Simulation summary

Formula & Case & Method & Remark & Electronic reaction energy [eV] & Reaction free energy with each gas at 1 bar (200 °C) [eV] & Reaction free energy with each gas at 1 bar (300 °C) [eV] & Reaction free energy with each gas at 1 bar (400 °C) [eV] \\
\hline
the reaction Mo(acac)3(g) + 3/4 (CH3)2NNH2(g) → Mo(s) + 3/4 CH3NCH2(g) + 45/8 C2H4(g) + 3 CO2(g) + 3/4 HCN(g) & acac: acetylacetonate & r2SCAN+rVV10//rev-vdW-DF2 & this method missed its lab check, putting depositions too far uphill & 7.04 & 0.16 & -1.13 & -2.41 \\